trigonal TlCdSbCl6 [P312, No. 149] | SCAN (remark: doubtful: it includes the strain energy of another functional's geometry) | enthalpy of formation: -1.13 eV atom⁻¹
W6PdIr [Pm-3] | vdW-DF-C09 | enthalpy of formation: 0.09 eV atom⁻¹
tetragonal silicon ditelluride [P4_12_12, No. 92] | PET-MAD-S 1.6+D3(BJ) (machine-learned potential) | enthalpy of formation: -0.03 eV atom⁻¹
monoclinic ZrS2Br2 [C2/m, No. 12], sheet, 1-layer-thick film | r²SCAN+D3(BJ)-ATM (remark: doubtful: it includes the strain energy of another functional's geometry) | enthalpy of formation: -1.49 eV atom⁻¹
tetragonal TaMn4Al3 [P4/mmm, No. 123] | DFT-HSE06 (remark: doubtful: it includes the strain energy of another functional's geometry) | enthalpy of formation: -0.02 eV atom⁻¹
monoclinic Y4Ga2O [P2_1/m, No. 11] | DFT-PBEsol | enthalpy of formation: -1.24 eV atom⁻¹
monoclinic Ag2InGaGeO6 [C2, No. 5] | DFT-r2SCAN | enthalpy of formation: -1.42 eV atom⁻¹
Cu3BiSe4 [Pmn21] | DFT-PBEsol | enthalpy of formation: -0.15 eV atom⁻¹
monoclinic ZrSn2S4Se2 [C2/m, No. 12] | BEEF-vdW (remark: doubtful: it includes the strain energy of another functional's geometry) | enthalpy of formation: -0.74 eV atom⁻¹
tetragonal YCuBi2 [P4/nmm, No. 129] | DFT (LDA) (remark: doubtful: it includes the strain energy of another functional's geometry) | enthalpy of formation: -0.45 eV atom⁻¹
Hf5Co4Pd [P4/mmm] | vdW-DF2 (remark: doubtful: it includes the strain energy of another functional's geometry) | enthalpy of formation: -0.42 eV atom⁻¹
wurtzite-stannite copper cadmium germanium selenide | DFT-PBEsol | enthalpy of formation: -0.31 eV atom⁻¹
monoclinic LiBaGaP2 [C2/m, No. 12] | DFT (LDA) (remark: doubtful: it includes the strain energy of another functional's geometry) | enthalpy of formation: -0.83 eV atom⁻¹
orthorhombic Pd6CuAl2 [Fmmm, No. 69] | MS-B86bl (remark: doubtful: it includes the strain energy of another functional's geometry) | enthalpy of formation: -0.64 eV atom⁻¹
Pd6Cu2Ge [P-62m] | WC (remark: doubtful: it includes the strain energy of another functional's geometry) | enthalpy of formation: -0.19 eV atom⁻¹
orthorhombic BaSn2O3 [Imma, No. 74] | DFT-r2SCAN | enthalpy of formation: -1.99 eV atom⁻¹
K5LiSb2 [R-3m] | DFT-PBEsol | enthalpy of formation: -0.43 eV atom⁻¹
orthorhombic TaIr [Pmma, No. 51] | DFT-PBEsol | enthalpy of formation: -0.59 eV atom⁻¹
monoclinic Au3In2Sn [P2_1/m, No. 11] | MS-B86bl (remark: doubtful: it includes the strain energy of another functional's geometry) | enthalpy of formation: -0.19 eV atom⁻¹
tetragonal PdAu4 [I4/m, No. 87] | DFT-PBEsol | enthalpy of formation: -0.06 eV atom⁻¹
hexagonal MnNi6Sb [P-6m2, No. 187] | DFT-PBEsol (remark: not the ground state) | enthalpy of formation: -0.09 eV atom⁻¹
tetragonal RbKTlFeO4 [I-4, No. 82] | N12 (remark: not the ground state) | enthalpy of formation: -1.08 eV atom⁻¹
monoclinic Ga2ScAl3N4P2 [Cm, No. 8] | DFT-PBEsol | enthalpy of formation: -0.72 eV atom⁻¹
rhombohedral In2Ga2STe3 [R3m, No. 160] | AM05 (remark: doubtful: it includes the strain energy of another functional's geometry) | enthalpy of formation: -0.27 eV atom⁻¹